Calculated properties

Within r²SCAN, HfTiPd2 (P21/m, #11) is found to have a first-neighbor distance r(Ti–Pd) of 2.74 angstrom and a first-neighbor distance r(Hf–Pd) of 2.78 angstrom. NdCuGa3 (I4mm) was studied in r²SCAN, where its first-neighbor distance r(Cu–Ga) equals 2.37 angstrom and its first-neighbor distance r(Nd–Ga) equals 3.12 angstrom. Within r2SCAN+rVV10, C6H16Cl2CuN8O2S2 (P21/c, #14) is found to have a first-neighbor distance r(H–Cl) of 2.13 angstrom. Within r²SCAN, SrYAg10 (Pmmm, #47) is found to have a NN Ag–Ag separation of 2.76 angstrom, a first-neighbor distance r(Y–Ag) of 3.14 angstrom and a first-neighbor distance r(Sr–Ag) of 3.28 angstrom. Within r2SCAN+U, La3Mo14O30 (P1) is found to have a first-neighbor distance r(Mo–O) of 1.85 angstrom and a first-neighbor distance r(La–O) of 2.32 angstrom. Within r²SCAN, Ca3Co4As4 (I-43m, #217) is found to have a first-neighbor distance r(Co–As) of 2.30 angstrom and a first-neighbor distance r(Ca–As) of 2.97 angstrom. Within r²SCAN, MnPS (Pmn21, #31) is found to have a first-neighbor distance r(P–S) of 2.13 angstrom and a first-neighbor distance r(Mn–P) of 2.46 angstrom. Within r2SCAN+rVV10, Ba3GeCl2 (C2/c) is found to have a first-neighbor distance r(Ba–Ge) of 3.22 angstrom and a first-neighbor distance r(Ba–Cl) of 3.28 angstrom. La5Co2Cu2 (Ima2) was studied in r²SCAN, where its NN Co–Co separation equals 2.40 angstrom, its first-neighbor distance r(La–Co) equals 2.50 angstrom, its first-neighbor distance r(Co–Cu) equals 2.55 angstrom and its first-neighbor distance r(La–Cu) equals 2.90 angstrom. ScPd8In2 (C2/m, #12) was studied in r²SCAN, where its first-neighbor distance r(Pd–In) equals 2.69 angstrom, its first-neighbor distance r(Sc–Pd) equals 2.73 angstrom and its NN Pd–Pd separation equals 2.75 angstrom. Ca2AgGa3Ge4 (P-4m2, #115) was studied in r²SCAN, where its first-neighbor distance r(Ga–Ge) equals 2.44 angstrom, its first-neighbor distance r(Ag–Ge) equals 2.65 angstrom and its first-neighbor distance r(Ca–Ag) equals 3.37 angstrom. MnIn2Br4 (Fddd, #70) was studied in r2SCAN+U+rVV10, where its first-neighbor distance r(Mn–Br) equals 2.50 angstrom and its first-neighbor distance r(In–Br) equals 3.22 angstrom. Ra2Cu2US5 (C2/m, #12) was studied in r²SCAN, where its first-neighbor distance r(Cu–S) equals 2.31 angstrom, its first-neighbor distance r(U–S) equals 2.68 angstrom and its first-neighbor distance r(Ra–S) equals 3.15 angstrom. Ba2Cu2In (Cmmm, #65) was studied in r²SCAN, where its NN Cu–Cu separation equals 2.49 angstrom, its first-neighbor distance r(Cu–In) equals 3.33 angstrom and its first-neighbor distance r(Ba–Cu) equals 3.34 angstrom. NaTaBr6 (R-3, #148) was studied in r2SCAN+rVV10, where its first-neighbor distance r(Ta–Br) equals 2.52 angstrom and its first-neighbor distance r(Na–Br) equals 2.94 angstrom. Within r²SCAN, Ba3MgIn (Cmcm, #63) is found to have a first-neighbor distance r(Ba–In) of 3.65 angstrom and a first-neighbor distance r(Ba–Mg) of 3.67 angstrom. La4SiSe2S (P2/m, #10) was studied in r2SCAN+rVV10, where its first-neighbor distance r(La–Si) equals 2.97 angstrom, its first-neighbor distance r(La–S) equals 3.00 angstrom and its first-neighbor distance r(La–Se) equals 3.08 angstrom. Within r²SCAN, KGdTa2O7 (P4/mmm, #123) is found to have a first-neighbor distance r(Ta–O) of 1.79 angstrom, a first-neighbor distance r(Gd–O) of 2.61 angstrom and a first-neighbor distance r(K–O) of 3.10 angstrom. Within r2SCAN+rVV10, Cs2CePa2Se6 (C2/m, #12) is found to have a first-neighbor distance r(Pa–Se) of 2.90 angstrom, a first-neighbor distance r(Ce–Se) of 2.99 angstrom and a first-neighbor distance r(Cs–Se) of 3.60 angstrom. Y3Mg3CuAgZn (P-6, #174) was studied in r²SCAN, where its first-neighbor distance r(Mg–Cu) equals 2.73 angstrom, its first-neighbor distance r(Mg–Zn) equals 2.93 angstrom, its first-neighbor distance r(Mg–Ag) equals 2.94 angstrom and its first-neighbor distance r(Y–Zn) equals 3.06 angstrom. KAgYBr6 (C2) was studied in r2SCAN+rVV10, where its first-neighbor distance r(Ag–Br) equals 2.62 angstrom, its first-neighbor distance r(Y–Br) equals 2.71 angstrom and its first-neighbor distance r(K–Br) equals 3.22 angstrom. Within r²SCAN, Mo4InGaC2 (P-6m2, #187) is found to have a first-neighbor distance r(Mo–C) of 2.11 angstrom, a first-neighbor distance r(Mo–Ga) of 2.73 angstrom and a first-neighbor distance r(Mo–In) of 2.98 angstrom. Within r²SCAN, VNi4Pd3 (I4/mmm, #139) is found to have a first-neighbor distance r(Ni–Pd) of 2.52 angstrom and a first-neighbor distance r(V–Ni) of 2.52 angstrom. ZrPdPtZn (I-4m2, #119) was studied in r²SCAN, where its first-neighbor distance r(Pd–Zn) equals 2.81 angstrom, its first-neighbor distance r(Zr–Pd) equals 2.81 angstrom and its first-neighbor distance r(Zr–Pt) equals 2.81 angstrom.